DFT results

We ran r2SCAN on SrZnOSe in P2$_1$2$_1$2$_1$, no. 19 and found that its magnitude of C$_Q$(Zn) is 14.6 MHz, its frequency of the uppermost Zn NQR line is 4.21 MHz, its principal EFG component V$_{zz}$ at the O site is 6.70 ×10²¹ V/m², its EFG asymmetry parameter η at the O site is 0.32, its magnitude of C$_Q$(O) is 4.15 MHz and its frequency of the uppermost O NQR line is 1.22 MHz.

We ran r2SCAN on BaPtZn$_2$Sn in I4mm, no. 107 and found that its magnitude of C$_Q$(Zn) is 9.49 MHz, its frequency of the uppermost Zn NQR line is 2.85 MHz, its principal EFG component V$_{zz}$ at the Sn site is 6.01 ×10²¹ V/m² and its EFG asymmetry parameter η at the Sn site is 0.00.

When Li6RbSbO6 in R-3m is calculated with r2SCAN, the magnitude of C$_Q$(Li) is 0.214 MHz, the frequency of the uppermost Li NQR line is 0.108 MHz, the principal EFG component V$_{zz}$ at the Sb site is 3.04 ×10²¹ V/m², the EFG asymmetry parameter η at the Sb site is 0.00, the magnitude of C$_Q$(Sb) is 39.9 MHz and the frequency of the uppermost Sb NQR line is 12.0 MHz.

When ZrNF (zirconium nitride fluoride) in R$\bar{3}$m, no. 166 is calculated with r2SCAN, the magnitude of C$_Q$(N) is 0.161 MHz, the frequency of the uppermost N NQR line is 0.121 MHz, the principal EFG component V$_{zz}$ at the F site is 2.22 ×10²¹ V/m² and the EFG asymmetry parameter η at the F site is 0.00.